Formula & Method & C-Br distance to the leaving ligand in the reactant [Å] & Total Wiberg-Mayer bond order to the leaving ligand & Relaxed force constant of the bond that breaks [N/m] & Bader charge on the leaving ligand in the reactant [e] & Electronic dissociation energy to unrelaxed fragments [kJ/mol] \\
\hline
the gas-phase reaction CH3Br → CH3 + Br & PBE0-D3(BJ) & 1.932 & 1.01 & 270 & -0.15 & 341 \\